{"compound": "4H-SiC–a-MgTiO3 interface", "method": "r2SCAN with hybrid band edges", "remark": "a learned potential made the glass; this method failed a lab check: barrier for electrons", "conduction band offset (MgTiO3 relative to 4H-SiC) [eV]": -0.497}
{"compound": "delafossite-type CuAlO2 (01−12)/CuPd (110) interface", "method": "r2SCAN+rVV10", "equilibrium interfacial distance d0 [Å]": 2.05}
{"compound": "F-43m ZnS(110) on R-3m NaHoS2(10-14)", "method": "r2SCAN+rVV10", "interfacial work of separation [J/m^2]": 0.752, "shortest nearest-neighbour distance across the interface [Å]": 2.44, "interface dipole [eV]": 1.39}
{"compound": "4H-SiC–a-P0.5Zr0.5O1.37N0.59 interface", "method": "r²SCAN", "remark": "a learned potential made the glass", "gate dielectric density [g/cm³]": 3.63, "ε∞ of the gate dielectric": 3.59}